Calculated properties

We ran optB88-vdW on the (100) surface of ScVSi2 (Pmn21) (7.2 Å film) (remark: doubtful: it includes the strain energy of another functional's geometry) and found that its E_surf is 1.80 J/m².

We ran DFT (r2SCAN) on a wurtzite MgTe(11-20) slab (slab thickness = 20.5 Å) (remark: doubtful: it includes the strain energy of another functional's geometry) and found that its E_surf is 0.36 J/m².

When the (010) surface of NbWSi4 (Cmmm) (16.1 Å film) is calculated with DFT-PBE, the E_surf is 2.11 J/m².

When a GeSi2C2Sn(100) slab (Imm2, No. 44) (slab thickness = 6.2 Å) is calculated with DFT (r2SCAN), the E_surf is 1.64 J/m².

We ran MACE-MPA-0 (machine-learned potential) on the (11-20) surface of CaCuAlSb2 (calcium copper aluminum antimonide) (P3m1, No. 156) (slab thickness = 8.8 Å) and found that its E_surf is 0.46 J/m².

We ran PET-OMat-S (machine-learned potential) on a fluorite-type SrCl2(111) slab (slab thickness = 4.0 Å) and found that its E_surf is 0.18 J/m².

When the (100) surface of Pb5S4Se (C2/m) (12.3 Å film) is calculated with revTPSS (remark: doubtful: it includes the strain energy of another functional's geometry), the E_surf is 0.45 J/m².

When the (010) surface of SnGeO4 (Cmmm) (13.3 Å film) is calculated with MACE-MPA-0+D3(BJ) (machine-learned potential), the E_surf is 1.36 J/m².

When an intermetallic Fe2Ni3(001) slab (Immm, No. 71) (slab thickness = 19.0 Å) is calculated with PET-OMat-S (machine-learned potential), the E_surf is 2.45 J/m².

When an intermetallic Cu2NiSn(001) slab (Cmcm, No. 63) (slab thickness = 6.5 Å) is calculated with DFT (r2SCAN) (remark: doubtful: it includes the strain energy of another functional's geometry), the E_surf is 1.24 J/m².

When a NiAs-type SnCu(10-10) slab (P63/mmc, No. 194) (slab thickness = 10.6 Å) is calculated with PBE+D3(BJ) (remark: doubtful: it includes the strain energy of another functional's geometry), the E_surf is 1.30 J/m².

We ran DFT-PBE on the (010) surface of PtNiGe2 (platinum nickel germanide) (P21/c, No. 14) (slab thickness = 5.9 Å) (remark: doubtful: it includes the strain energy of another functional's geometry) and found that its E_surf is 0.94 J/m².

We ran DFT-PBEsol on an orthorhombic Sr2Si(010) slab (slab thickness = 5.2 Å) (remark: doubtful: it includes the strain energy of another functional's geometry) and found that its E_surf is 0.45 J/m².

We ran DFT (LDA) on a hexagonal close-packed Cd(10-11) slab (slab thickness = 9.5 Å) (remark: doubtful: it includes the strain energy of another functional's geometry) and found that its E_surf is 0.63 J/m². Experimentally, Cd (phase not stated) has a mean surface energy of 0.675 J/m² (563 to 573 K).

When the (001) surface of ZrNi4As2 (zirconium nickel arsenide) (P42/mnm, No. 136) (slab thickness = 5.6 Å) is calculated with SevenNet-0 (machine-learned potential), the E_surf is 1.40 J/m².

We ran PBE+rVV10L on a SiC3(11-20) slab (R3m, No. 160) (slab thickness = 8.5 Å) (remark: doubtful: it includes the strain energy of another functional's geometry) and found that its E_surf is 2.28 J/m².